DFT results

| Formula | Case | Functional | Intrinsic atomic orbital charge on Mo [e] | Mean intrinsic atomic orbital charge per F ligand [e] | Intrinsic atomic orbital charge on the oxo ligand [e] | Spin population on Mo |
|---|---|---|---|---|---|---|
| aqueous [MoOF5]²⁻ ion | octahedral structure, 2S + 1 = 2 | ωB97M-V/SMD//B3LYP-D4 with no outer waters | 1.95 | -0.66 | -0.63 | 0.94 |